{"compound": "In5 N4 P1", "space_group": "#160", "system": "under an applied pressure of 5 GPa", "method": "DFT-r2SCAN", "softest optical mode frequency at q = 0 (negative if unstable) [1/cm]": 34.52}
{"compound": "Ga4 Lu1 S8 Sc1", "space_group": "#12", "method": "PET-MAD-S 1.6 (machine-learned potential)", "softest optical mode frequency at q = 0 (negative if unstable) [1/cm]": 56.04}
{"compound": "Pt3 Ti1", "space_group": "#139", "method": "DFT-PBEsol", "softest optical mode frequency at q = 0 (negative if unstable) [1/cm]": 106.2}
{"compound": "Hf2GaN", "space_group": "R3m", "method": "MACE-MPA-0 (machine-learned potential)", "softest optical mode frequency at q = 0 (negative if unstable) [1/cm]": 81.87}
{"compound": "Al1 Co1 Cu1 Ti1", "space_group": "#216", "method": "DFT-PBEsol", "softest optical mode frequency at q = 0 (negative if unstable) [1/cm]": 128.0}
{"compound": "δ-gallium selenide", "system": "ε_[11-20] = +1%, uniaxial", "method": "r2SCAN+D3(BJ)", "softest optical mode frequency at q = 0 (negative if unstable) [1/cm]": 12.14}
{"compound": "Mo1 Pd1 Ta2", "space_group": "#225", "method": "PET-OMat-S (machine-learned potential)", "softest optical mode frequency at q = 0 (negative if unstable) [1/cm]": 123.8}
{"compound": "rock-salt CaO", "space_group": "Fm-3m", "system": "-1.6% biaxial strain in the (111) plane", "method": "DFT-PBEsol", "softest optical mode frequency at q = 0 (negative if unstable) [1/cm]": 288.0, "⟨ε∞⟩": 3.870, "orientationally averaged refractive index in the long-wavelength limit": 1.967, "birefringence (ne − no)": 0.012, "observed": "unstrained CaO (Fm-3m): electronic permittivity 3.4 (square of refractive index); unstrained CaO (cubic, Fm-3m): refractive index 1.838 (at 589 nm, 298 K)"}
{"compound": "CsInI2", "space_group": "R-3m", "method": "DFT-PBEsol", "softest optical mode frequency at q = 0 (negative if unstable) [1/cm]": 40.20, "⟨ε∞⟩": 4.313, "orientationally averaged refractive index in the long-wavelength limit": 2.077, "birefringence (ne − no)": -0.134}
{"compound": "chalcostibite copper antimony disulfide", "space_group": "#62", "method": "DFT-PBEsol", "softest optical mode frequency at q = 0 (negative if unstable) [1/cm]": 30.76}
{"compound": "Al1 Ga3 N2 P2", "space_group": "#8", "system": "ε_[010] = +1.5%, uniaxial", "method": "PET-OMat-S+D3(BJ) (machine-learned potential)", "softest optical mode frequency at q = 0 (negative if unstable) [1/cm]": 83.17}
{"compound": "Ag2CdGeS2Se2", "space_group": "Fmm2", "method": "DFT-PBEsol", "softest optical mode frequency at q = 0 (negative if unstable) [1/cm]": 27.71}
{"compound": "Ca2 La2 O2 S3", "space_group": "#12", "method": "MACE-MPA-0 (machine-learned potential)", "softest optical mode frequency at q = 0 (negative if unstable) [1/cm]": 75.38}
{"compound": "Ga1 In2 P1 Sb2", "space_group": "#156", "method": "DFT-PBEsol", "softest optical mode frequency at q = 0 (negative if unstable) [1/cm]": 24.55}
{"compound": "In1 S2 Sb3 Se2 Te2", "space_group": "#8", "method": "rVV10", "softest optical mode frequency at q = 0 (negative if unstable) [1/cm]": 37.22}
{"compound": "HfZr2S4Se2", "space_group": "P-3m1", "method": "r2SCAN+D3(BJ)", "softest optical mode frequency at q = 0 (negative if unstable) [1/cm]": 20.43}